{"compound": "Ga₁₁O₁₅N", "space_group": "P1", "method": "DFT (r2SCAN)", "mh at 17° to the (100) plane normal [m0]": 1.4, "hole effective mass along a direction 13° from [1−11] [m0]": 5.4, "hole effective mass along a direction 22° from [011] [m0]": 45}
{"compound": "MgAg₂SrF₆", "space_group": "P2₁/c", "method": "DFT (r2SCAN)", "b-axis hole effective mass [m0]": 6.6, "effective mass of holes at 3° to the a-axis [m0]": 10}
{"compound": "Cs₂CaAg₂(SCN)₆·2H₂O", "space_group": "P2₁/c", "method": "r²SCAN+rVV10", "mh at 5° to [001] [m0]": 1.4, "mh at 5° to the (100) plane normal [m0]": 14, "b-axis hole effective mass [m0]": 30}
{"compound": "V4O5F7", "space_group": "P1", "method": "r²SCAN+U", "mh at 22° to the (100) plane normal [m0]": 16, "hole effective mass at 21° from the b axis [m0]": 38}
{"compound": "Ag₂Ba₂SbP", "space_group": "P-6m2", "method": "r²SCAN+rVV10", "hole effective mass mh* in the (001) plane [m0]": 0.14, "hole eff. mass (c direction) [m0]": 1.1}
{"compound": "Ca₃BN₂I₃", "space_group": "R32", "method": "r²SCAN+rVV10", "hole effective mass mh* in the (001) plane [m0]": 21, "hole eff. mass (c direction) [m0]": 3.9}
{"compound": "YCeS₃", "space_group": "Pnma", "method": "DFT (r2SCAN)", "b-axis hole effective mass [m0]": 6.0, "hole effective mass along [100] [m0]": 12, "hole eff. mass (c direction) [m0]": 42}
{"compound": "sulfospurrite (Ca₅Si₂O₁₂S)", "method": "DFT (r2SCAN)", "hole effective mass along [100] [m0]": 5.5, "b-axis hole effective mass [m0]": 10, "hole eff. mass (c direction) [m0]": 14}
{"compound": "Mn₃Sm₂Sb₄S₁₂", "space_group": "P-1", "method": "DFT (r2SCAN)", "hole effective mass along a direction 11° from [1−10] [m0]": 1.2, "mh at 4° to [001] [m0]": 2.0, "mh at 29° to the (100) plane normal [m0]": 8.1}
{"compound": "C₁₅H₁₃NO₅", "space_group": "P1", "method": "r²SCAN+rVV10", "hole effective mass at 3° from the b axis [m0]": 8.3}
{"compound": "Li2Sr5Cl12", "space_group": "C2/m", "method": "r²SCAN+rVV10", "b-axis hole effective mass [m0]": 0.72, "mh at 3° to [001] [m0]": 22}
{"compound": "TiPdNi₂O₆", "space_group": "R3", "method": "r²SCAN+U", "hole effective mass mh* in the (001) plane [m0]": 4.4, "hole eff. mass (c direction) [m0]": 12}